First-principles data

crystal & space group & case & method & remark & result \\
\hline
LaNbO$_3$(TeO$_3$) & P$\bar{1}$, No. 2 & hole carriers & r2SCAN with spin–orbit coupling & The holes are so heavy that they may hop rather than move in bands, which the calculation assumes & highest power factor normalised by the relaxation time at 300 K 6.6 ×10¹⁰ W/(m K² s); highest power factor normalised by the relaxation time at 600 K 5.5 ×10¹⁰ W/(m K² s); highest power factor normalised by the relaxation time at 900 K 5.7 ×10¹⁰ W/(m K² s) \\
Ce2Sc2Si2O & I4/mmm & - & DFT-r2SCAN & - & density of states at the Fermi level 0.51 per eV per atom; bare Sommerfeld coefficient 8.47 mJ/(mol K²) \\
K$_3$P$_6$N$_{11}$ & P4$_1$32, No. 213 & K self-interstitial, at the chemical potentials of the host's decomposition phases & r2SCAN with HSE06 band edges & - & energy of formation for net charge +1 with the electron chemical potential at the VBM -1.64 eV \\
As$_8$Te$_9$ & R$\bar{3}$m, No. 166 & hole carriers & HSE06 with spin–orbit coupling & - & 900 K Seebeck coefficient when doped to 1e+19 carriers per cubic centimeter -36 uV/K \\